Simulation summary

Calculations on MnFe6Ge6 (Immm) with r2SCAN + spin-orbit coupling yield an orbital moment μL of Mn for b-axis magnetisation of 0.024 μB and a mL(Mn) with spins along the c direction of 0.022 μB. Calculations on CrVSe3 (R-3) with r2SCAN + spin-orbit coupling yield a mL(Cr) with spins along the c direction of -0.001 μB, a mL(V) with spins along the c direction of -0.019 μB, a mL(Se) with spins along the c direction of 0.007 μB, a m_orb(Cr) for M ∥ a of 0.002 μB and a m_orb(Se) for M ∥ a of 0.010 μB. Calculations on Fe2Pt (P63/mmc) with r2SCAN + spin-orbit coupling yield a mL(Pt) with spins along the c direction of 0.073 μB and a m_orb(Pt) for M ∥ a of 0.085 μB. With r2SCAN + spin-orbit coupling, we obtain for FePt7Cu4 (C2/m) an orbital moment μL of Fe for b-axis magnetisation of 0.068 μB and a μ_orb of Fe (spins ∥ [−0.93 0 1]) of 0.059 μB.